- C<sub>6</sub>H<sub>4</sub>B<sub>2</sub>O<sub>4</sub> (space group Pbca): HSE06 calculated smallest direct gap 4.80 eV
- SrBi2O6 (space group P-31m): HSE06 calculated smallest direct gap 2.95 eV, calculated band gap with SOC 2.84 eV [measured: band gap = 1.93 eV (PbSb2O6 type)]
- KNa<sub>3</sub>WO<sub>5</sub> (space group C2/m): HSE06 calculated smallest direct gap 5.39 eV
- NaInS2 (space group I-42d): r2SCAN calculated smallest direct gap 2.52 eV
- La3YSc4O12 (space group Pm): HSE06 calculated smallest direct gap 5.92 eV, calculated band gap with SOC 5.91 eV
- CaPb3Te4 (space group Cmmm): HSE06 calculated smallest direct gap 1.34 eV
- ordered AgBSe<sub>0.5</sub>S<sub>1.5</sub> (space group C2): HSE06 calculated smallest direct gap 2.90 eV, calculated band gap with SOC 2.72 eV
- CdZn2Te2Se (space group Cc): HSE06+D3 calculated smallest direct gap 1.97 eV, calculated band gap with SOC 1.75 eV, ρ 5.84 g/cc, signed distance to the hull of all other phases (positive above) 25 meV/atom
- LaBiSe<sub>3</sub> (space group Pnma): HSE06 calculated smallest direct gap 1.74 eV, calculated band gap with SOC 1.12 eV
- GeMo<sub>4</sub>S<sub>8</sub> (space group F-43m): HSE06 calculated smallest direct gap 1.09 eV
- BaSi<sub>4</sub>O<sub>9</sub> (space group P321): HSE06 calculated smallest direct gap 6.45 eV, calculated band gap with SOC 6.45 eV
- Ag3CuCl4 (space group Pmn21): HSE06 calculated smallest direct gap 2.04 eV, calculated band gap with SOC 2.02 eV